With DFT-HSE06, we obtain for an Al–F defect pair (Al(Zr)–F(i)) in monoclinic ZrO2 (charge -1, spin 1/2, about C1 symmetry, nucleus: Zr with 7 O at 2.09 to 2.29 Å and 1 F at 2.15 Å, 2.21 Å from the atom with the most spin) (remark: this charge is never the stable one; the isotropic part is numerically unsure by about 3 MHz; the isotropic part lacks core polarization) an a_iso(⁹¹Zr) of 12.7 MHz.